First-principles data

compound	case	method	Bader charge on In [e]	outward shift of the In atom [Å]	shortest bond distance from the In atom to the surface [Å]	number of bonds still linking the In atom to the surface
InF3(01-12) facet	top In atom (originally bonded to 6 F) carrying 1 Br (the surface has 1 F fewer), 1.17 nm² cell	r²SCAN+rVV10	2.13	0.07	2.07	5